RuIr2 intermetallic (P-3m1, No. 164), (10-10) facet, Ru termination above Ir
functional: r²SCAN
E_vac − EF: 4.7 eV

ScNbCo2Bi2 (Pmn21), (001) surface, ending in half a plane of Co over Co and NbBi
functional: r²SCAN
E_vac − EF: 3.5 eV

NbRu2Ir intermetallic (P4/mmm, No. 123), (100) facet, RuIr termination above NbRu
functional: r²SCAN
E_vac − EF: 4.7 eV

YCo3P2 (Pmmn), (010) surface, ending in YCo3P2 over Co
functional: r²SCAN
E_vac − EF: 4.1 eV

Gd2Cu2In intermetallic (P4/mbm, No. 127), (201) facet, Cu termination above Gd
functional: r²SCAN
E_vac − EF: 3.4 eV

palladium germanide Pd25Ge9 (P-3, No. 147), (10-10) facet, Pd termination above Pd and Pd
functional: r²SCAN
E_vac − EF: 4.7 eV

La9AlSn2 intermetallic (P4/mmm, No. 123), (001) facet, LaSn termination above 2 La and LaSn
functional: r²SCAN
E_vac − EF: 2.6 eV

ZnIn4Ga intermetallic (I422, No. 97), (110) facet, a half layer of In termination above In
functional: r²SCAN
E_vac − EF: 4.0 eV